Calculated properties

compound, space group, case, theory, result
Ba5Sb2OSe, P4/mmm, -, MS-B86bl, lowest photon energy hν with α ≥ 10 μm⁻¹ 1.764 eV; reflectivity at 589 nm 30.88 %; n(589 nm) 3.221; k at 589 nm 0.907; n(193 nm) 1.210; k at 193 nm 1.621
monoclinic NbTe2, C2/m, -1.5% biaxial strain in the (100) plane, r2SCAN, average DOS within approximately ±0.2 eV of the Fermi level 0.410 states/eV per atom